Calculated properties

Calculations on substitutional Sn in Rh [Fm$\bar{3}$m, cubic] (1 in 27) with AM05 yield an average DOS within approximately ±0.4 eV of the Fermi level of 1.442 states/eV per atom.
Calculations on Ba5GaSi2 [Fmmm] with r2SCAN+SOC yield an average DOS within approximately ±0.4 eV of the Fermi level of 0.835 states/eV per atom.
With DFT (r2SCAN), we obtain for Li substituting for Ag (site 13 of 17) in Ag$_{17}$Cu$_3$ [P1, triclinic] (1 in 34) (remark: doubtful) an average DOS within approximately ±0.4 eV of the Fermi level of 0.239 states/eV per atom.
With rVV10, we obtain for Ta3Sn [P4/mmm] an average DOS within approximately ±0.4 eV of the Fermi level of 0.709 states/eV per atom.
Calculations on Na substituting for Si in C40 TaSi2 [P6422] (16.7% Na) with DFT (r2SCAN) yield an average DOS within approximately ±0.4 eV of the Fermi level of 0.431 states/eV per atom.
With hybrid DFT (HSE06), we obtain for neutral Rh on the Ni site (site 2 of 2) in FeRhNi$_6$ [P$\bar{6}$m2, hexagonal] (24-atom cell) (remark: doubtful: the cells may be in different spin or electronic states, so their differences needn't come from the stated change) an average DOS within approximately ±0.4 eV of the Fermi level of 0.256 states/eV per atom, a DOS spin polarization near E$_F$ of -12.49 % and a total spin moment m$_s$ of the cell of 28.58 μB.
Calculations on Ag substituting for Cu (site 1 of 2) in permingeatite (Cu$_3$SbSe$_4$) (1 in 12) with optB86b-vdW yield an average DOS within approximately ±0.4 eV of the Fermi level of 0.374 states/eV per atom.
With DFT (PBEsol), we obtain for Au substituting for Ni (site 3 of 4) in CoPdNi [P3m1] (8.33% Au) an average DOS within approximately ±0.4 eV of the Fermi level of 1.177 states/eV per atom, a DOS spin polarization near E$_F$ of -58.74 %, a total spin moment m$_s$ of the cell of 31.85 μB and a max. atomic spin moment m$_s$ of 1.893 μB.